Computed values

| formula | space group | case | theory | remark | result |
|---|---|---|---|---|---|
| substrate-free HfO2 film 6 cation layers thick, cut parallel to the (100) plane of the antipolar Pbca crystal | - | indexed using lattice parameters 10.0, 5.2 and 5.0 Å, applied biaxial strain of +1.5%, nothing adsorbed | HSE06 on r2SCAN+rVV10 geometries | not checked against measurements; it may have no barrier to the lower form; only metastable | surface energy σ (mean of both faces, relative to the equally strained crystal) 1.85 J/m^2; energy relative to the unstrained bulk monoclinic (P21/c) phase 600.8 meV per cation; absolute vacuum-level difference between the two surfaces 0.00 eV |
| unsupported (100) nanosheet comprising 6 cationic layers of m-Hf0.5Zr0.5O2 (P21/c) | - | alternating Hf and Zr planes, -1.5% biaxial strain, clean surfaces | HSE06 on r2SCAN+rVV10 geometries | not checked against measurements | surface energy σ (mean of both faces, relative to the equally strained crystal) 1.76 J/m^2; energy relative to the unstrained bulk monoclinic (P21/c) phase 508.1 meV per cation; bulk energy difference ΔE (equally strained parent crystal minus unstrained monoclinic P21/c) 20.6 meV per cation; absolute vacuum-level difference between the two surfaces 0.00 eV |
| free-standing (0001) film of 5 cation layers cut from layered hexagonal (P63/mmc) AlN | - | indices in the a, b, c = 3.3, 3.3, 4.1 Å setting, adsorbate-free | r2SCAN on r2SCAN+rVV10 geometries | not checked against measurements | surface energy σ (mean of both faces) 0.96 J/m^2; energy above the bulk wurtzite phase (P63mc) 446.9 meV per cation; energy of the crystal that it was cut from relative to the bulk wurtzite (P63mc) phase 221.8 meV per cation; absolute vacuum-level difference between the two surfaces 0.00 eV |
| free-standing wz-ZnO(10-10) (bulk space group P6_3mc, thickness of 6 cation layers) | - | 2×1 surface unit cell, area 34 Å², H2O adsorbed on both sides, 5 on each | PBEsol on r2SCAN+rVV10 geometries | the same calculation in r2SCAN+rVV10 missed its lab check | surface energy σ (mean of both faces, relative to the crystal and free H2O at 0 K) -1.32 J/m^2; integral adsorption energy per H2O, starting from the uncovered film (negative for exothermic uptake) -0.974 eV |
| polar o-phase (Pca21) ZrO2 (110) film with 8 layers of metal ions and vacuum on both sides | - | top and bottom surfaces each with 5 adsorbed H2O per 37 Å² cell, polar direction c | LDA on r2SCAN+rVV10 geometries | the same calculation in r2SCAN+rVV10 missed its lab check | surface energy σ (mean of both faces, relative to the crystal and free H2O at 0 K) -1.58 J/m^2; integral adsorption energy per H2O, starting from the uncovered film (negative for exothermic uptake) -1.534 eV |
| C2/m β-Ga2O3 as a free-standing (100) film of 6 cation layers | - | 12.2 × 3.0 × 5.8 Å cell setting, 2×1 lateral supercell, uptake of 2 HCl per 35 Å² of each surface | r2SCAN+rVV10 | not checked against measurements | surface energy σ (mean of both faces, relative to the crystal and free HCl at 0 K) 0.01 J/m^2; energy relative to the bulk β (C2/m) phase and free HCl at 0 K 2.2 meV per cation; integral adsorption energy per HCl, starting from the uncovered film (negative for exothermic uptake) -0.967 eV |
| Ni2Si | Pnma | (010) surface, axes: 5.0 × 3.7 × 7.0 Å | RPBE//rev-vdW-DF2 | not checked against measurements | surface energy σ 1.72 J/m^2 |
| a free-standing (0001) film of 8 cation layers cut from layered hexagonal (P63/mmc) GaN | - | indexed on a 3.3 × 3.3 × 4.7 Å cell, bare | LDA on r2SCAN+rVV10 geometries | not checked against measurements | surface energy σ (mean of both faces) 0.53 J/m^2; energy above the bulk wurtzite phase (P63mc) 565.0 meV per cation; energy of the crystal that it was cut from relative to the bulk wurtzite (P63mc) phase 486.9 meV per cation; absolute vacuum-level difference between the two surfaces 0.00 eV |